{"formula": "methylated amorphous SiO2 (a model of SiOCH), with 2.8 Si-CH3 and 1.4 OH per nm²", "case": "reaction O-H* + CoCp2 → O-Co(C5H5)* + CpH (CoCp2 = bis(cyclopentadienyl)cobalt) at a full inhibitor layer of bis(dimethylamino)dimethylsilane (bound by SiMe2(NMe2)2 + H* → SiC4H12N* + C2H7N; 0.7 per nm²), 1.45 nm² cell, gas at 10 Pa", "xc": "transition-state theory on optB88-vdW//r²SCAN+rVV10", "remark": "not checked against measurements; from a constrained structure, not a true saddle; one patch of a glass that a learned potential made; the slab may have a lower form; with estimated vibrations", "log10 of the net rate per site in s⁻¹ at 150 °C, ignoring competing reactions": -10.8, "log10 of the net rate per site in s⁻¹ at 250 °C, ignoring competing reactions": -8.7, "log10 of the net rate per site in s⁻¹ at 350 °C, ignoring competing reactions": -7.3}
{"formula": "amorphous HfO2 surface bearing 6.7 OH groups per nm²", "case": "reaction O-H* + Hf(NMe2)4 → O-Hf(NMe2)3* + HNMe2 (Hf(NMe2)4 = tetrakis(dimethylamido)hafnium) at a full inhibitor layer of ethanol (bound by EtOH + OH* → C2H5O* + H2O; 5.9 per nm²), surface cell area 1.19 nm², p = 10 Pa", "xc": "transition-state theory on r²SCAN+rVV10", "remark": "not checked against measurements; a lower path may exist; from a constrained structure, not a true saddle; one patch of a glass that a learned potential made; the final products' energy is unknown; with estimated vibrations", "log10 of the net rate per site in s⁻¹ at 150 °C, ignoring competing reactions": -45.4, "log10 of the net rate per site in s⁻¹ at 250 °C, ignoring competing reactions": -37.7, "log10 of the net rate per site in s⁻¹ at 350 °C, ignoring competing reactions": -32.5}
{"formula": "wz-CoO(0001) with 5.7 bridging OH nm⁻², as a model of the native oxide on cobalt", "case": "reaction OH* + BuSH → SBu* + H2O (BuSH = butanethiol), surface cell area 1.40 nm², p = 10 Pa", "xc": "transition-state theory on optB88-vdW//r²SCAN+rVV10", "remark": "r2SCAN+rVV10 missed its lab check on sticking probabilities; includes a rearrangement of the surface; this method nearly closes the oxide's gap", "log10 of the net rate per site in s⁻¹ at 150 °C, ignoring competing reactions": 4.4, "log10 of the net rate per site in s⁻¹ at 250 °C, ignoring competing reactions": 4.4, "log10 of the net rate per site in s⁻¹ at 350 °C, ignoring competing reactions": 4.3, "log10 of the net rate per site in s⁻¹ at 450 °C, ignoring competing reactions": 4.3}
{"formula": "Mo(110) (clean surface)", "case": "reaction [CH3O3S]* + Mo(CO)6 → [CH3O3S]Mo(CO)5* + CO at a full inhibitor layer of methanesulfonic acid (bound by MeSO3H → CH3SO3* + ½ H2; 5.9 per nm²), less one molecule per cell,, surface cell area 1.54 nm², p = 10 Pa", "xc": "transition-state theory on r²SCAN+rVV10", "remark": "not checked against measurements; the reference layer relaxed to a lower form; with estimated vibrations", "log10 of the net rate per site in s⁻¹ at 150 °C, ignoring competing reactions": -11.0, "log10 of the net rate per site in s⁻¹ at 250 °C, ignoring competing reactions": -9.6, "log10 of the net rate per site in s⁻¹ at 350 °C, ignoring competing reactions": -8.6}
{"formula": "bare Ru(0001)", "case": "reaction HfCpCl3 → C5H4Cl3Hf* + H* (by C-H scission; HfCpCl3 = trichloro(cyclopentadienyl)hafnium) at a full inhibitor layer of butanethiol (bound by BuSH → C4H9S* + ½ H2; 5.7 per nm²), 1.57 nm² cell, gas at 10 Pa", "xc": "transition-state theory on optB88-vdW//r²SCAN+rVV10", "remark": "not checked against measurements; from a constrained structure, not a true saddle; the final products' energy is unknown; the inhibitors move aside, over an unknown barrier; with estimated vibrations", "log10 of the net rate per site in s⁻¹ at 150 °C, ignoring competing reactions": -62.5, "log10 of the net rate per site in s⁻¹ at 250 °C, ignoring competing reactions": -50.9, "log10 of the net rate per site in s⁻¹ at 350 °C, ignoring competing reactions": -43.0}
{"formula": "amorphous Ta2O5 (4.7 OH/nm²) after dissociative adsorption of MoCl5 to MoCl4* and Cl* (one surface O transferred to Mo in the relaxed product)", "case": "reaction MoOCl4* + H2 → MoHCl4(OH)*, surface cell area 1.27 nm², p = 10 Pa", "xc": "transition-state theory on ωB97M-V//r²SCAN+rVV10", "remark": "not checked against measurements; a higher saddle may lie on the way; one patch of a glass that a learned potential made; the precursor's own reaction is doubtful; the product can fall back, so it assumes a further step that takes 1 s; the reference surface relaxed to a lower form; the slab has a lower form; with estimated vibrations", "log10 of the net rate per site in s⁻¹ at 150 °C, ignoring competing reactions": -22.4, "log10 of the net rate per site in s⁻¹ at 250 °C, ignoring competing reactions": -20.3, "log10 of the net rate per site in s⁻¹ at 350 °C, ignoring competing reactions": -18.9, "log10 of the net rate per site in s⁻¹ at 450 °C, ignoring competing reactions": -18.0}
{"formula": "hydroxylated m-ZrO2(-111) slab carrying 4.5 bridging OH per nm²", "case": "reaction [C4H9S]* + HfCl4 → Cl* + [C4H9S]HfCl3 at a full inhibitor layer of butanethiol (bound by BuSH + OH* → C4H9S* + H2O; 3.0 per nm²), less one molecule per cell,, surface cell area 1.33 nm², p = 10 Pa", "xc": "transition-state theory on ωB97M-V//r²SCAN+rVV10", "remark": "not checked against measurements; from a constrained structure, not a true saddle; the adsorbed product is only the whole precursor, with a bridging ligand; the products lie above the transition state; the top may be a constrained point on the way into the layer; with estimated vibrations", "log10 of the net rate per site in s⁻¹ at 150 °C, ignoring competing reactions": -22.2, "log10 of the net rate per site in s⁻¹ at 250 °C, ignoring competing reactions": -14.2, "log10 of the net rate per site in s⁻¹ at 350 °C, ignoring competing reactions": -8.7}
{"formula": "W(110) (clean surface)", "case": "reaction MoO2(acac)2 → C10H13MoO6* + H* (by C-H scission; MoO2(acac)2 = bis(acetylacetonato)dioxomolybdenum) at a full inhibitor layer of aniline (bound by aniline → C6H6N* + ½ H2; 2.0 per nm²), less one molecule per cell,, surface cell area 1.48 nm², p = 10 Pa", "xc": "transition-state theory on optB88-vdW//r²SCAN+rVV10", "remark": "not checked against measurements; with estimated vibrations", "log10 of the net rate per site in s⁻¹ at 150 °C, ignoring competing reactions": 4.2, "log10 of the net rate per site in s⁻¹ at 250 °C, ignoring competing reactions": 4.1, "log10 of the net rate per site in s⁻¹ at 350 °C, ignoring competing reactions": 4.1}
{"formula": "amorphous TiO2 surface bearing 4.1 OH groups per nm²", "case": "reaction O-H* + Ru(tmm)(CO)3 → O-Ru(CO)3(tmm·H)* (Ru(tmm)(CO)3 = tricarbonyl(trimethylenemethane)ruthenium) at a full inhibitor layer of ethanol (bound by EtOH + OH* → C2H5O* + H2O; 4.1 per nm²), less one molecule per cell,, surface cell area 1.46 nm², p = 10 Pa", "xc": "transition-state theory on r²SCAN+rVV10", "remark": "not checked against measurements; one patch of a glass that a learned potential made; the product can fall back, so it assumes a further step that takes 1 s; with estimated vibrations", "log10 of the net rate per site in s⁻¹ at 150 °C, ignoring competing reactions": -10.5, "log10 of the net rate per site in s⁻¹ at 250 °C, ignoring competing reactions": -10.9, "log10 of the net rate per site in s⁻¹ at 350 °C, ignoring competing reactions": -11.4}
{"formula": "unpassivated, adsorbate-free p(2x2) Si0.5Ge0.5(100) with buckled surface dimers", "case": "reaction SiH3Me → SiH2Me* + H* (SiH3Me = methylsilane), surface cell area 1.22 nm², p = 10 Pa", "xc": "transition-state theory on optB88-vdW//r²SCAN+rVV10", "remark": "r2SCAN+rVV10 missed its lab check on sticking probabilities; a lower path may exist; one random arrangement of the alloy; the product can fall back, so it assumes a further step that takes 1 s", "log10 of the net rate per site in s⁻¹ at 150 °C, ignoring competing reactions": 1.5, "log10 of the net rate per site in s⁻¹ at 250 °C, ignoring competing reactions": 1.5, "log10 of the net rate per site in s⁻¹ at 350 °C, ignoring competing reactions": 1.2, "log10 of the net rate per site in s⁻¹ at 450 °C, ignoring competing reactions": -0.3}
{"formula": "amorphous Si3N4 (4.3 NH2 and 4.3 NH per nm²) with WF6 chemisorbed at a surface N-H site as N-WF5* after loss of HF", "case": "reaction WF5* + H2 → WHF4* + HF, surface cell area 1.16 nm², p = 10 Pa", "xc": "transition-state theory on rev-vdW-DF2//r²SCAN+rVV10", "remark": "not checked against measurements; its edge-sharing tetrahedra may be unusually reactive; one patch of a glass that a learned potential made; the adsorbed product is no minimum; the precursor's own reaction is doubtful; the products lie above the transition state; the slab has a lower form", "log10 of the net rate per site in s⁻¹ at 150 °C, ignoring competing reactions": -13.5, "log10 of the net rate per site in s⁻¹ at 250 °C, ignoring competing reactions": -9.9, "log10 of the net rate per site in s⁻¹ at 350 °C, ignoring competing reactions": -7.5, "log10 of the net rate per site in s⁻¹ at 450 °C, ignoring competing reactions": -5.7}
{"formula": "bare Cu(111)", "case": "reaction HfI4 → HfI3* + I* at a full inhibitor layer of 3-hexyne (bound by hexyne → C6H9* + ½ H2; 2.7 per nm²), less one molecule per cell,, 1.48 nm² cell, gas at 10 Pa", "xc": "transition-state theory on r²SCAN+rVV10", "remark": "not checked against measurements; the inhibitors move aside, over an unknown barrier; with estimated vibrations", "log10 of the net rate per site in s⁻¹ at 150 °C, ignoring competing reactions": 3.9, "log10 of the net rate per site in s⁻¹ at 250 °C, ignoring competing reactions": 3.7, "log10 of the net rate per site in s⁻¹ at 350 °C, ignoring competing reactions": 3.4}
{"formula": "amorphous Al2O3 surface bearing 7.2 OH groups per nm²", "case": "reaction O-H* + MoO2Cl2 → O-MoO2Cl* + HCl at a full inhibitor layer of (diethylamino)trimethylsilane (bound by SiMe3(NEt2) + H* → SiC3H9* + C4H11N; 2.7 per nm²), surface cell area 1.11 nm², p = 10 Pa", "xc": "transition-state theory on ωB97M-V//r²SCAN+rVV10", "remark": "not checked against measurements; one patch of a glass that a learned potential made; the slab has a lower form; with estimated vibrations", "log10 of the net rate per site in s⁻¹ at 250 °C, ignoring competing reactions": -2.5, "log10 of the net rate per site in s⁻¹ at 400 °C, ignoring competing reactions": -2.2, "log10 of the net rate per site in s⁻¹ at 550 °C, ignoring competing reactions": -2.0}
{"formula": "bare TiN(100)", "case": "reaction MoOCl4 → MoOCl3* + Cl* at a full inhibitor layer of acetylacetone (enol) (bound by Hacac → C5H7O2* + ½ H2; 3.4 per nm²), 1.78 nm² cell, gas at 10 Pa", "xc": "transition-state theory on rev-vdW-DF2//r²SCAN+rVV10", "remark": "not checked against measurements; a product has no bond to the surface, and might desorb; each molecule is taken to wait as the bound ion; its electronic state is in doubt; the adsorbed precursor is ionized, so this holds only at about one per cell; the product can fall back, so it assumes a further step that takes 1 s; with estimated vibrations", "log10 of the net rate per site in s⁻¹ at 250 °C, ignoring competing reactions": -6.9, "log10 of the net rate per site in s⁻¹ at 400 °C, ignoring competing reactions": -5.7, "log10 of the net rate per site in s⁻¹ at 550 °C, ignoring competing reactions": -5.2}
{"formula": "NH2/NH3-terminated AlN(0001), with NH2 on 3/4 and NH3 on 1/4 of the topmost Al atoms", "case": "reaction NH2* + EtOH → OEt* + NH3 (EtOH = ethanol), surface cell area 1.00 nm², p = 10 Pa", "xc": "transition-state theory on rev-vdW-DF2//r²SCAN+rVV10", "remark": "this method missed its lab check on sticking probabilities; an unconfirmed saddle; the polar slab has an unscreened field; with estimated vibrations", "log10 of the net rate per site in s⁻¹ at 150 °C, ignoring competing reactions": -32.2, "log10 of the net rate per site in s⁻¹ at 250 °C, ignoring competing reactions": -26.2, "log10 of the net rate per site in s⁻¹ at 350 °C, ignoring competing reactions": -22.2, "log10 of the net rate per site in s⁻¹ at 450 °C, ignoring competing reactions": -19.2}
{"formula": "4H-SiC(0001) with 1 ML of OH (one atop each surface Si)", "case": "reaction Ru(tmm)(CO)3 → Ru(tmm)(CO)2* + CO (Ru(tmm)(CO)3 = tricarbonyl(trimethylenemethane)ruthenium), surface cell area 0.98 nm², p = 10 Pa", "xc": "transition-state theory on rev-vdW-DF2//r²SCAN+rVV10", "remark": "this method missed its lab check on sticking probabilities; a higher saddle may lie on the way; on the hexagonally stacked one of this polytype's two terraces", "log10 of the net rate per site in s⁻¹ at 150 °C, ignoring competing reactions": -18.3, "log10 of the net rate per site in s⁻¹ at 250 °C, ignoring competing reactions": -14.8, "log10 of the net rate per site in s⁻¹ at 350 °C, ignoring competing reactions": -12.4, "log10 of the net rate per site in s⁻¹ at 450 °C, ignoring competing reactions": -10.6}